Simulation summary

melt-quenched amorphous InGaZnO$_4$ (quench rate 3 K/ps), Ga atom (neighbours O at 1.88, 1.90, 1.92, 2.06 and 2.19 Å; nearest metal In at 2.95 Å; 3.43 Å from the defect) at an O vacancy (charge +2; the missing O was bonded to 2 In and 2 Ga; nearest metals Ga at 2.0 Å, Ga at 2.3 Å, In at 2.5 Å, In at 2.5 Å and Ga at 3.0 Å) / HSE06 ΔSCF on r2SCAN geometries (remark: not checked against measurements; a learned potential made the glass; without the cell's charged background, about 0.2 eV higher per unit of positive charge) / core-level Ga 2p binding-energy shift (relative to its element's mean in the defect-free film) 0.72 eV